## BAs (P63/mmc), +3% biaxial strain in the (0001) plane
GFN1-xTB (tight binding) results
lowest ω_opt(Γ) (< 0 if imaginary): -164.7 cm-1

## IrMn3 (No. 194)
PET-OMAD-S (machine-learned potential) results
lowest ω_opt(Γ) (< 0 if imaginary): 113.5 cm-1

## Al4Te2SeS (No. 156), under 4 GPa
MACE-MPA-0+D3(BJ) (machine-learned potential) results
lowest ω_opt(Γ) (< 0 if imaginary): 35.91 cm-1

## NiAl2 (Fm-3m)
MACE-MPA-0 (machine-learned potential) results
lowest ω_opt(Γ) (< 0 if imaginary): 242.6 cm-1